* HfCo2Al5 (space group I4/mmm, no. 139): HSE06 electronic density of states near the Fermi level (within about 0.2 eV) 0.223 states/eV per atom
* SnGeO4 (space group I41md, no. 109): HSE06 theoretical direct band gap 3.150 eV
* Sc2HfNiCu2Al3 (space group Amm2), (010) surface, 12.0 Å film: PBEsol surface energy σ 1.9 J/m^2
* MgAg2Zn (space group Fm-3m, no. 225), (110) face, 4.5 Å slab: r2SCAN (remark: doubtful) electronic density of states near the Fermi level (within about 0.2 eV) 0.472 states/eV per atom
* ZrCuGe2 (space group P4/nmm, no. 129): HSE06 electronic density of states near the Fermi level (within about 0.4 eV) 0.317 states/eV per atom
* Ni4Pd3Al (space group Fmmm, no. 69): GAM (remark: doubtful) electronic density of states near the Fermi level (within about 0.4 eV) 1.160 states/eV per atom
* Mg15Mn (space group P-6m2), Au substituting for Mg (site 2 of 5), 1 in 30: LDA electronic density of states near the Fermi level (within about 0.4 eV) 0.493 states/eV per atom, spin polarisation near the Fermi level -20.85 %, maximum local spin moment 3.473 Bohr magnetons
* BaPdS2 (space group Cmcm, no. 63), (110) face, 11.3 Å slab: AM05 ionisation energy 3.1 eV